DFT results

- YAlN2 [Pna21]: derived from a search for surface states (r²SCAN) (remark: may differ on a face or cut of like energy) semilocal E_g(surface)/E_g(bulk) 91 %
- Sr3AlSbO7 [I4mm, no. 107]: derived from a search for surface states (r²SCAN) (remark: may differ on a face or cut of like energy; a learned potential puts a cut that couldn't be used 0.22 J/m² lower) semilocal E_g(surface)/E_g(bulk) 60 %
- silver thiophosphate (Ag3PS4) [Pmn21, no. 31]: derived from a search for surface states (r²SCAN) (remark: may differ on a face or cut of like energy) semilocal E_g(surface)/E_g(bulk) 99 %
- aeschynite-type calcium metatantalate: derived from a search for surface states (r²SCAN) semilocal E_g(surface)/E_g(bulk) 84 %
- Cu2InAlTeS3 [P1, no. 1]: derived from a search for surface states (r²SCAN) (remark: may differ on a face or cut of like energy) semilocal E_g(surface)/E_g(bulk) 100 %
- strontium azide (Sr(N3)2) [Fddd, no. 70]: derived from a search for surface states (r²SCAN) semilocal E_g(surface)/E_g(bulk) 95 %
- CaAl2Si2-type BaMg2As2: derived from a search for surface states (r²SCAN) semilocal E_g(surface)/E_g(bulk) 100 %
- calcium azide (Ca(N3)2) [Fddd, no. 70]: derived from a search for surface states (r²SCAN) semilocal E_g(surface)/E_g(bulk) 95 %
- calcite-type gallium borate: derived from a search for surface states (r²SCAN) semilocal E_g(surface)/E_g(bulk) 80 %
- CdAlSbTe [R3m, no. 160]: derived from a search for surface states (r²SCAN+rVV10) semilocal E_g(surface)/E_g(bulk) 97 %
- CuZn2GaTe4 [I-42m, no. 121]: derived from a search for surface states (r²SCAN+rVV10) (remark: may differ on a face or cut of like energy) semilocal E_g(surface)/E_g(bulk) 100 %
- Cd5TeS4 [I-4]: derived from a search for surface states (r²SCAN) (remark: may differ on a face or cut of like energy) semilocal E_g(surface)/E_g(bulk) 99 %
- AgZn3InS5 [P1, no. 1]: derived from a search for surface states (r²SCAN) (remark: may differ on a face or cut of like energy; a learned potential puts a cut that couldn't be used 0.09 J/m² lower) semilocal E_g(surface)/E_g(bulk) 86 %
- wurtzite CdTe [P63mc]: derived from a search for surface states (r²SCAN+rVV10) (remark: may differ on a face or cut of like energy) semilocal E_g(surface)/E_g(bulk) 99 %
- InGaN2 [Pmc21, no. 26]: derived from a search for surface states (r²SCAN) (remark: may differ on a face or cut of like energy) semilocal E_g(surface)/E_g(bulk) 97 %
- spinel Y2CdSe4: derived from a search for surface states (r²SCAN+rVV10) (remark: may differ on a face or cut of like energy) semilocal E_g(surface)/E_g(bulk) 71 %
- Bi2Ga4O9 [Pbam, no. 55]: derived from a search for surface states (r²SCAN) (remark: may differ on a face or cut of like energy; the crystal distorts in a learned potential) semilocal E_g(surface)/E_g(bulk) 90 %
- Ag3PbP7 [P21/m, no. 11]: derived from a search for surface states (r²SCAN) (remark: may differ on a face or cut of like energy; a narrow gap among heavy atoms, without spin-orbit coupling) semilocal E_g(surface)/E_g(bulk) 19 %
- HoAgTe2 [P-421m, no. 113]: derived from a search for surface states (r²SCAN+rVV10) (remark: 4f levels left out) semilocal E_g(surface)/E_g(bulk) 100 %
- barium metaniobate (BaNb2O6) [Pbam, no. 55]: derived from a search for surface states (r²SCAN) (remark: may differ on a face or cut of like energy) semilocal E_g(surface)/E_g(bulk) 96 %
- Bi2Te2O7 [C2/m]: derived from a search for surface states (r²SCAN) semilocal E_g(surface)/E_g(bulk) 99 %
- BiInTe [Pnma]: derived from a search for surface states (r²SCAN+rVV10) semilocal E_g(surface)/E_g(bulk) 100 %
- Ag2CdGeS4 [I-4]: derived from a search for surface states (r²SCAN+rVV10) (remark: a learned potential puts a cut that couldn't be used 0.11 J/m² lower) semilocal E_g(surface)/E_g(bulk) 100 %
- PbAlO(BO3) [Pnma, no. 62]: derived from a search for surface states (r²SCAN) (remark: may differ on a face or cut of like energy) semilocal E_g(surface)/E_g(bulk) 58 %